First-principles data

[OFR2] NbCoGe (F-43m): volume per atom = 15.0 Å^3/atom